With r2SCAN, we obtain for orthorhombic Ni₅Al₂Si (space group #55) (remark: metallic, and in good metals electrons carry most of the heat) a B/G of 2.83, a longitudinal sound velocity vL of 6.43 km s⁻¹, a transverse wave speed cT of 3.15 km s⁻¹, an average sound velocity of 3.54 km s⁻¹, a Debye temperature of 473 K and a glass limit of κ_lat of 1.4 W/(m·K).